PET-MAD-S 1.6+D3(BJ) (machine-learned potential) predicts that tetragonal MgZnO₂ (I4₁/amd, tetragonal) (-2.25% equibiaxial strain in (001), other strain components zero) has a strain-induced change in total energy of 12.84 meV/atom and an average in-plane normal stress (+ tensile, − compressive) of -10.37 GPa.
GGA-PBEsol predicts that Hf2CN4 (P-3m1) (+2% uniaxial strain along [0001], other dimensions held) has a strain-induced change in total energy of 4.702 meV/atom and a uniaxial normal stress (compression negative) of 6.495 GPa.
GGA-PBEsol gives trigonal YScAlN₃ (P3m1, trigonal) (+1.6% axial strain along [11̄00] at fixed cross-section) a strain-induced change in total energy of 3.066 meV/atom and a uniaxial normal stress (compression negative) of 5.673 GPa.
r2SCAN+SOC predicts that hexagonal NaGeSb (P6₃mc, hexagonal) (under biaxial strain of -1% in the (0001) plane) has a strain-induced change in total energy of 1.500 meV/atom and an average in-plane normal stress (+ tensile, − compressive) of -0.887 GPa.
BLYP predicts that LiNbO3-type zinc tin trioxide (R3c, rhombohedral) (+3% equibiaxial strain in (112̄0), other strain components zero) has a strain-induced change in total energy of 20.21 meV/atom and an average in-plane normal stress (+ tensile, − compressive) of 8.472 GPa.
PET-OMAD-S (machine-learned potential) predicts that antiperovskite Sr₃PbO (Pm3̄m, cubic) (under biaxial strain of -2% in the (110) plane) has a strain-induced change in total energy of 7.351 meV/atom and an average in-plane normal stress (+ tensile, − compressive) of -2.282 GPa.
PET-OMAD-S (machine-learned potential) predicts that tetragonal Ta₃Nb₄ (I4/mmm, tetragonal) (under biaxial strain of -0.8% in the (001) plane) has a strain-induced change in total energy of 0.817 meV/atom and an average in-plane normal stress (+ tensile, − compressive) of -1.005 GPa.
r²SCAN gives tetragonal ScGa₂AlN₄ (P4̄m2, tetragonal) (under biaxial strain of -1% in the (110) plane) a strain-induced change in total energy of 1.775 meV/atom and an average in-plane normal stress (+ tensile, − compressive) of -2.312 GPa.
GGA-PBEsol gives hexagonal cadmium(II) telluride (under biaxial strain of +0.75% in the (112̄0) plane) a strain-induced change in total energy of 0.726 meV/atom and an average in-plane normal stress (+ tensile, − compressive) of 0.466 GPa.
GGA-PBEsol predicts that InAl2P2As (I-4m2) (-3.6% uniaxial strain along [110]) has a strain-induced change in total energy of 6.193 meV/atom and a uniaxial normal stress (compression negative) of -2.289 GPa.
GGA-PBEsol predicts that SrHfO3 (Cmcm) (+1.5% biaxial strain in the (010) plane) has a strain-induced change in total energy of 5.417 meV/atom and an average in-plane normal stress (+ tensile, − compressive) of 4.322 GPa.
HSE predicts that rhombohedral VPbO₂ (R3̄m, rhombohedral) (+2% [11̄00] uniaxial strain) (remark: doubtful) has a strain-induced change in total energy of -7.881 meV/atom.
r²SCAN gives tetragonal InGaAl₂N₄ (I4̄, tetragonal) (+3% equibiaxial strain in (001), other strain components zero) a strain-induced change in total energy of 25.37 meV/atom and an average in-plane normal stress (+ tensile, − compressive) of 11.07 GPa.
SevenNet-l3i5+D3(BJ) (machine-learned potential) gives trigonal Sn₄TiS₄Se₆ (P3m1, trigonal) (under biaxial strain of +2.25% in the (0001) plane) a strain-induced change in total energy of 8.618 meV/atom and an average in-plane normal stress (+ tensile, − compressive) of 2.482 GPa.
GFN1-xTB (tight binding) predicts that Ga3AlPAs3 (P3m1) (+2% biaxial strain in the (0001) plane) has a strain-induced change in total energy of 7.117 meV/atom and an average in-plane normal stress (+ tensile, − compressive) of 2.423 GPa.
r²SCAN gives PtCoO₂ delafossite (under biaxial strain of +2.4% in the (0001) plane) a strain-induced change in total energy of 16.82 meV/atom and an average in-plane normal stress (+ tensile, − compressive) of 10.44 GPa.
GGA-PBEsol predicts that macedonite (lead(II) titanate) (+1.2% shear, axes [100] and [001]) has a strain-induced change in total energy of 0.328 meV/atom and a shearing stress (τ) of 0.704 GPa.
GGA-PBEsol gives wurtzite AlN (P63mc) (+4.5% shear strain between [1-100] and [11-20]) a strain-induced change in total energy of 8.029 meV/atom and a shearing stress (τ) of 5.452 GPa.
vdW-DF3-opt2 predicts that triclinic Ge₄RuP₄ (P1, triclinic) (under biaxial strain of +1.5% in the (001) plane) has a strain-induced change in total energy of 5.169 meV/atom and an average in-plane normal stress (+ tensile, − compressive) of 3.019 GPa.
MS2 predicts that trigonal Ga₂BP₃ (P3m1, trigonal) (under biaxial strain of -1.5% in the (0001) plane) has a strain-induced change in total energy of 5.684 meV/atom and an average in-plane normal stress (+ tensile, − compressive) of -3.470 GPa.
OFR2 predicts that tetragonal Al₄P₃As (P4̄m2, tetragonal) (+1.6% axial strain along [100] at fixed cross-section) has a strain-induced change in total energy of 2.282 meV/atom and a uniaxial normal stress (compression negative) of 2.447 GPa.
r²SCAN predicts that tetragonal InAl₂NP₂ (I4̄m2, tetragonal) (+1.5% shear, axes [100] and [001]) has a strain-induced change in total energy of 0.735 meV/atom and a shearing stress (τ) of 0.885 GPa.
PET-OMat-S (machine-learned potential) predicts that rhombohedral CdZnS₂ (R3m, rhombohedral) (+3% shear, axes [0001] and [112̄0]) has a strain-induced change in total energy of 1.308 meV/atom and a shearing stress (τ) of 0.599 GPa.
GGA-PBEsol predicts that MgZn2S2Te (Imm2) (-2.4% uniaxial strain along [100], other dimensions held) has a strain-induced change in total energy of 4.605 meV/atom and a uniaxial normal stress (compression negative) of -2.564 GPa.
GGA-PBEsol predicts that monoclinic Cs₂SiS₃ (C2/m, monoclinic) (-0.75% [010] uniaxial strain) has a strain-induced change in total energy of 0.188 meV/atom and a uniaxial normal stress (compression negative) of -0.252 GPa.
PET-MAD-S 1.6 (machine-learned potential) predicts that β-TaNO (+2% equibiaxial strain in (001), other strain components zero) has a strain-induced change in total energy of 17.10 meV/atom and an average in-plane normal stress (+ tensile, − compressive) of 12.38 GPa.
r2SCAN+D3(BJ) predicts that rhombohedral CdZn₄Se₅ (R3m, rhombohedral) (under biaxial strain of -1.5% in the (0001) plane) has a strain-induced change in total energy of 4.068 meV/atom and an average in-plane normal stress (+ tensile, − compressive) of -1.888 GPa.
PET-OMAD-S (machine-learned potential) gives IrIn6 (P4/mmm) (-1% biaxial strain in the (001) plane) a strain-induced change in total energy of 1.641 meV/atom and an average in-plane normal stress (+ tensile, − compressive) of -1.114 GPa.
SCAN+rVV10 gives monoclinic TlGaSSe (C2/m, monoclinic) (-3% [100] uniaxial strain) a strain-induced change in total energy of 2.546 meV/atom and a uniaxial normal stress (compression negative) of -1.098 GPa.
GGA-PBEsol predicts that delafossite YCuO₂ (R3̄m, rhombohedral) (under biaxial strain of +2% in the (112̄0) plane) has a strain-induced change in total energy of 9.657 meV/atom and an average in-plane normal stress (+ tensile, − compressive) of 5.062 GPa.
HSE03+SOC gives monoclinic TaNb₃As₂P₂ (Cm, monoclinic) (-3.6% equibiaxial strain in (001), other strain components zero) a strain-induced change in total energy of 63.03 meV/atom and an average in-plane normal stress (+ tensile, − compressive) of -18.67 GPa.
GGA-PBEsol predicts that Mg2C3 (C2/m) (+2.4% uniaxial strain along [001]) has a strain-induced change in total energy of 1.436 meV/atom and a uniaxial normal stress (compression negative) of 1.860 GPa.